[DFT-r2SCAN] Ni5Pd3 [R-3m]: elastic shear modulus = 67 GPa, Young's modulus = 179 GPa